O-site vacancy near the SiO2 (nitrided)/SiC (4H, polar faces) interface, 4.6 Å into the amorphous SiO2 from interface 1, the Si face, (0001), of 4H-SiC against nitrided SiO2, at a site bonded to 2 Si by r2SCAN meta-GGA (remark: one site in one model; a metastable level in HSE06; the same calculation in HSE06 missed its lab check) → transition level above valence band of 4H-SiC (+2/+1) 0.01 eV
Si dangling bond (backed by three C) with N in place of the Si near the interface of Al2O3 on 4H-SiC(0001), 0.9 Å into the 4H-SiC from interface 1, the Si face, (0001), of 4H-SiC against Al2O3 by r2SCAN meta-GGA (remark: one site in one model; one charge is only metastable; the same calculation in HSE06 missed its lab check) → transition level above valence band of 4H-SiC (+2/+1) -0.43 eV, transition level above valence band of 4H-SiC (-1/-2) 2.65 eV